Calculated properties

At the B2GP-PLYP-D3(BJ)//ωB97X-D3(BJ) level, gaseous As(OMe) (name: methoxoarsenic) (remark: not checked against measurements) shows an IE_v of 8.17 eV, an adiabatic ionization potential of 7.93 eV, a VEA of 0.67 eV, an adiabatic EA of 0.80 eV and a VDE of the anion of 0.86 eV.

At the PBE0-D3(BJ)/SMD//B3LYP-D4 with no outer waters and a literature proton hydration energy level, the protolytic equilibrium [Si(C₄H₅O₆)(OH)₃] ⇌ [Si(C₄H₄O₆)(OH)₃]⁻ + H⁺ in aqueous medium (ligand, in any protonation state: L-tartrate) (remark: the same calculation in ωB97M-V/SMD missed its lab check; the method's mean absolute error on like measurements is 4.1 log units) shows a negative base-10 logarithm of the acid dissociation constant at 25 °C of 1.8.

According to a collision-limit estimate on ωB97M-V//PBE0-D3(BJ), the gas-phase reaction SnMe3(tBu) → SnMe3 + tBu (remark: not checked against measurements) has an upper-limit estimate of log10(k_∞ / s⁻¹) at T = 200 °C of -7.6, an upper-limit estimate of log10(k_∞ / s⁻¹) at T = 300 °C of -2.7 and an upper-limit estimate of log10(k_∞ / s⁻¹) at T = 400 °C of 0.7.

At the rev-vdW-DF2 level, CoCl₂* → CoCl* + Cl* on Co/Si-terminated CoSi₂(110) (remark: this method missed its lab check; it probably has a faster way to split) shows an activation energy from the adsorbed reactant of 0.24 eV and a transition-state energy referenced to the vapour-phase reactant of -3.27 eV.

According to PBE0-D3(BJ)//ωB97X-D3(BJ), the gas-phase formation of Ta(SiHCl₂)I₄ and HI from TaI₅ and SiH₂Cl₂ by silylation (remark: not checked against measurements) has a reaction enthalpy ΔH_r (298 K) of 85.3 kJ/mol.

At the PBEsol on HSE06 geometries level, a native O interstitial in monoclinic Ga1 In1 O4 Zn1 (space group P2/m) (Ga and Zn ordered in rows, charge -1, spin 1/2, about Cs symmetry, nucleus: Ga with 5 O at 1.90 to 1.94 Å, 1.92 Å from the atom with the most spin) (remark: this charge is never the stable one; the state is in doubt) shows a nuclear quadrupole coupling constant (NQCC) of gallium-69 of 16.4 MHz and a spin density integrated over the atom's Voronoi cell of 0.000 electrons.

At the HSE06 on r2SCAN geometries level, a Zn atom (bonded to 5 O; 3.33 Å from the defect) at interstitial H (charge -1; as a hydroxyl; nearest metals Zn at 2.3 Å, Zn at 2.4 Å, Zn at 2.5 Å, Zn at 2.7 Å and Zn at 2.9 Å) in non-crystalline In-Zn oxide of metal composition In:Zn = 1:3 (remark: such values missed their lab check; a learned potential made the glass; it may ionize in a larger cell; metals trap two of the electrons, and in HSE06 such forms are almost never as stable as charge +1; includes a lasting rearrangement of the glass) shows a C_Q (e²qQ/h) of ⁶⁷Zn of 26.8 MHz.

According to ωB97X-D3(BJ), gaseous ZnH(NH2)⁺ (doublet, cation of: amidohydridozinc) has a centre-to-ligand Zn–H distance of 1.503 Å, a d(Zn–N) of 1.983 Å and an angle H-Zn-N of 180 degrees.

According to HSE06, C on O's site next to interstitial H in monoclinic HfO2 (space group P21/c) (on the O site with 3 Hf neighbours at a mean 2.08 Å, net spin 1 μB at charge +2 and 0 μB at charge +1) (remark: it has rearranged away from the named sites; one charge is never the lowest (negative U); such values missed their lab check) has a 0 K emission peak width (FWHM) for capture of a CBM electron by the +2 charge state of 0.53 eV.

At the r2SCAN+rVV10 level, GaN (wurtzite), Sr content 4.17% and Hf content 4.17% of cation sites (fully relaxed, single Ga₄₄Sr₂Hf₂N₄₈ SQS) shows an effective coordination number of Ga of 4.0, an average length of bonds to Ga of 1.951 Å, an effective coordination number of Sr of 4.0, an average length of bonds to Sr of 2.367 Å, an effective coordination number of Hf of 4.0 and an average length of bonds to Hf of 2.042 Å.

According to HSE06 on r2SCAN geometries, an O atom (bonded to 2 In and 1 Zn at 1.89 to 2.14 Å) in amorphous 4:1:1 indium-gallium-zinc oxide (quenched sample no. 4, free of defects) (remark: such values missed their lab check; a learned potential made the glass) has a C_Q (e²qQ/h) of ¹⁷O of 4.40 MHz.

At the harmonic transition-state theory on rev-vdW-DF2 level, the reaction MoOCl2* → MoCl2* + O* on Mo/N-terminated β-Mo2N(001) (remark: this method missed its lab check on barriers) shows a 200 °C forward rate constant, log10(k/s⁻¹) of 2.0, a 300 °C forward rate constant, log10(k/s⁻¹) of 3.9, a 400 °C forward rate constant, log10(k/s⁻¹) of 5.2 and a log10 k_b (s⁻¹ per site, unit coverages) at 300 °C of 7.4.

At the B2GP-PLYP-D3(BJ)//ωB97X-D3(BJ) level, the gas-phase dissociation Ni(MeCp)F → Ni(MeCp) + F (remark: not checked against measurements) shows a bond dissociation energy at 0 K of 4.69 eV.

At the ωB97X-D3(BJ) level, the reactant complex of the gas-phase protolysis MoO2Br2 + CH3CH(CH3)OH → MoO2(CH3CH(CH3)O)Br + HBr (singlet spin state) shows an interatomic distance R(Mo-Br) for the bond cleaved during the reaction of 2.45 Å, a MBO of the Mo–Br bond that breaks in the reaction of 0.92, an interatomic distance R(H-O) for the bond cleaved during the reaction of 0.97 Å, a MBO of the H–O bond that breaks in the reaction of 0.94, a r(Mo–O) for the bond made in the reaction of 2.35 Å and a Mayer bond order (MBO) of the Mo–O bond created during the reaction of 0.23.

At the ωB97X-D3(BJ) level, gaseous GeF2Br2⁺ (doublet, cation of: dibromodifluorogermane) shows a centre-to-ligand Ge–F distance of 1.678 Å, a centre-to-ligand Ge–Br distance of 2.288 Å, a Br–Ge–Br valence angle of 81 degrees, an angle Br-Ge-F of 115 degrees and a F–Ge–F valence angle of 113 degrees.

At the transition-state theory on PBEsol with r2SCAN+rVV10's prefactor level, a single Nb adatom on Ru(0001) (remark: the same calculation in r2SCAN+rVV10 missed its lab check on barriers) shows a site-to-site jump frequency per path along the easiest direction at 25 °C of 6000 s⁻¹, a site-to-site jump frequency per path along the easiest direction at 100 °C of 330000 s⁻¹, a site-to-site jump frequency per path along the easiest direction at 250 °C of 3.2e+07 s⁻¹ and a site-to-site jump frequency per path along the easiest direction at 400 °C of 4e+08 s⁻¹.

According to RPBE//rev-vdW-DF2, the dissociation of adsorbed CO₂ into adsorbed CO and O on O-precovered Ir(111) (9.7 O atoms per nm²) (supercell area of 1.03 nm²) (remark: the layer rearranges into a higher form than its reference, and a lower one may exist; the search may have missed a lower arrangement of the layer; the reactant is unbound in this method, so this means little) has an activation energy from the adsorbed reactant of 2.45 eV.

At the ωB97X-D3(BJ) level, gaseous GeMe3(NC4H8)⁺ (doublet, cation of: trimethyl(pyrrolidino)germane) shows a zero-point energy of 6.259 eV.

At the r2SCAN level, an O atom (bonded to 2 Ga and 1 Zn; 3.18 Å from the defect) at an O vacancy (charge +2; the missing O was bonded to 1 In and 2 Ga; nearest metals Ga at 2.4 Å, In at 2.5 Å, Ga at 2.9 Å, Ga at 2.9 Å and Ga at 3.3 Å) in amorphous 1:4:1 indium-gallium-zinc oxide (remark: such values missed their lab check; a learned potential made the glass) shows a C_Q (e²qQ/h) of ¹⁷O of 5.95 MHz and a η_Q of 0.18.

According to r2SCAN+rVV10, one Xe atom in amorphous SiOCN with 11 at.% H (Si₄₀O₄₀N₁₈C₁₀H₁₄ model) (most favorable site in one cell, center to nearest glass atom 3.18 Å before insertion, shortest contact after insertion 3.20 Å for Xe–H, no thermal motion) (remark: the glass is a bond-switching model) has a harmonic wavenumber ν̃ of the highest-frequency guest mode in a rigid glass matrix of 40 1/cm, a guest harm. vib. freq. (2nd highest, glass fixed) of 30 1/cm and a 3rd highest harmonic vibrational wavenumber of the guest in the rigid glass of 20 1/cm.

At the HSE06 on r2SCAN geometries level, an In atom (bonded to 5 O; 2.57 Å from the defect) at an O vacancy holding two H (charge 0; as two H on metals; the missing O was bonded to 4 In; nearest metals In at 2.1 Å, In at 2.1 Å, In at 2.3 Å, In at 2.5 Å and In at 3.5 Å) in non-crystalline In-Zn oxide of metal composition In:Zn = 1:1 (remark: such values missed their lab check, which had only other elements; a learned potential made the glass; includes a lasting rearrangement of the glass) shows a ¹¹⁵In nuclear quadrupole coupling constant (C_Q) of 248 MHz.

According to ωB97M-V//ωB97X-D3(BJ), the gas-phase dissociation ZnH(OEt)⁺ → ZnH⁺ + OEt (remark: not checked against measurements; a structure keeps a stray imaginary mode) has a dissociation energy at 0 K of 2.38 eV.

According to r2SCAN+rVV10, CN on α-cristobalite SiO₂(101) with 4.9 single silanols per nm² (coverage 0.61 per nm², reacted: CHNO (with OH from the surface, on Si)) (remark: this method missed its lab check; other products may be lower) has a reactive adsorption energy relative to the gas-phase molecule (negative = exothermic) of -1.73 eV.

According to rev-vdW-DF2//r2SCAN+rVV10, the reaction 1/2 Cl2(g) → Cl(surface) on bare Al(100) following chlorine adsorption, 0.8 × 10¹⁴ cm⁻² Cl added (1.27 nm² supercell) (remark: r2SCAN+rVV10 missed its lab check) has an integral reaction energy at this coverage, averaged from zero coverage of -2.07 eV.

At the TASK on r2SCAN geometries level, InP (F-43m) with C on 6.25% of the In sites (1.2×10²¹ cm⁻³) (periodic array of neutral dopants, at the undoped r2SCAN+rVV10 lattice, site symmetry 3m, no spin-orbit coupling) (remark: not checked against measurements; another form is close in energy, and other methods may prefer it) shows a total magnetization per dopant atom of 1 Bohr magnetons, a μ(C) of 0.36 Bohr magnetons and a moment carried by the atoms neighbouring carbon of 0.00 Bohr magnetons.

At the ωB97M-V//PBE0-D3(BJ) level, the gas-phase reaction BiH2(OiPr) → BiH2(OH) + propene (remark: not checked against measurements) shows a ΔH^‡(298 K), single step of 249.6 kJ/mol, a one-step free-energy barrier, ΔG‡, at T = 298 K and p = 1 bar of 247 kJ/mol, a one-step free-energy barrier, ΔG‡, at T = 500 K and p = 1 bar of 246 kJ/mol and a one-step free-energy barrier, ΔG‡, at T = 700 K and p = 1 bar of 244 kJ/mol.

At the PBEsol + Landauer transport level, the CSL Σ=3 asymmetric tilt boundary in fcc Rh, with (331̄) of one grain facing (1 1 13) of the other and a common [11̄0] tilt axis (remark: the same calculation in r2SCAN missed its lab check) shows an areal resistance of 0.308 fΩ m², a mean probability of electron backscattering into the (331̄) grain for incidence from that grain of 40.4 %, a mean probability of electron backscattering into the (1 1 13) grain for incidence from that grain of 42.8 % and an areal Landauer conductance of 1.352 ×10¹⁵ S/m².

According to HSE06-D3(BJ)//r2SCAN+rVV10, the reaction La* + NbF5(g) → [1 Nb in La's place, with 2 F adsorbed]* + LaF3(g) at a top La atom (originally bonded to 6 O) on pristine (0001) facet of h-La₂O₃ (1.20 nm² supercell) (remark: not checked against measurements) has an energy change of the conversion reaction of -1.95 eV.

At the LDA level, HfO₂:(Sc,F) in the polar Pca2₁ phase, 12.5% cation-site Sc and 6.25% anion-site F (fully relaxed, single Hf₂₈Sc₄O₆₀F₄ SQS) (remark: not checked against measurements) shows a mean electronic dielectric constant of 5.00.

At the HSE06 level, a pair made of the H interstitial and substitutional Pd in Si (charge 0, spin 1/2, about C1 symmetry, nucleus: Si with 4 Si at 2.34 to 2.36 Å, 5.97 Å from the atom with the most spin) (remark: the isotropic part lacks core polarization) shows a ²⁹Si A-tensor principal component of least magnitude of -19.2 MHz, a median-magnitude eigenvalue of A(²⁹Si) of -20.0 MHz and a ²⁹Si principal hyperfine coupling constant of largest magnitude of -32.4 MHz.

According to B3LYP-D4/C-PCM, the first intermediate in the aqueous cleavage of the Si-O bond of Si(OSiH3)2(OH)-OSiH3 (a cluster model of SiO2) by water (helped by H2PO4⁻) (3 further explicit waters, etchant at 1 mol/L, associative path; at this point: adduct) has a Si–O_LG distance (LG: leaving group) of 1.676 Å.

At the r2SCAN+rVV10 level, the reaction Sn* + 4 F* + 3 HCl(g) → Sn vacancy + SnFCl3(g) + 3 HF(g) at a top Sn atom (originally bonded to 5 O and 1 F) on fluorinated rutile SnO2(110), with 9.3 F per nm² (1.29 nm² cell) (remark: this method missed its lab check on which materials etch; sensitive to the slab's thickness) shows an overall reaction energy, normalized per atom removed of 4.82 eV.